We ran MACE-MPA-0 (machine-learned potential) on PbSn2ZnSe4 [Cm] and found that its volume is 29 Å³ per atom.
When intermetallic WNb4 [C2/m] is calculated with PET-OMAD-S (machine-learned potential), the volume is 17 Å³ per atom.
We ran r2SCAN+D3(BJ)-ATM on Cs2Rb2OIBr [I4mm] and found that its volume is 40 Å³ per atom.
When the titanium zirconium tin sulfide TiZrSnS6 [Cm] (under biaxial strain of +0.8% in the (001) plane) is calculated with HSE06+D3(BJ), the volume is 21 Å³ per atom.
We ran r2SCAN+D3(BJ) on TaPt2SSe5 [P3m1] and found that its volume is 21 Å³ per atom.
When GaIn4P3Sb2 [R3m] (under biaxial strain of +0.8% in the (11-20) plane) is calculated with HSE06, the volume is 28 Å³ per atom.
When Mg3SeTe3Zn [Pmm2] is calculated with AM05, the volume is 31 Å³ per atom.
When the tantalum silicide Ta2Si [I4/mcm] (under uniaxial strain of +1.2% in the [100] direction) is calculated with PBEsol, the volume is 16 Å³ per atom.
We ran r²SCAN on the rubidium lithium zinc sulfide RbLiZnS2 [C2/c] (under biaxial strain of +3% in the (100) plane) and found that its volume is 23 Å³ per atom.
When AlCo2Ni [P4/mmm] is calculated with MACE-MPA-0 (machine-learned potential), the volume is 11 Å³ per atom.
When InZnGaAl2 [I4mm] is calculated with PBEsol, the volume is 19 Å³ per atom.
We ran PBEsol on Hg6S2SeTe3 [P1] and found that its volume is 30 Å³ per atom.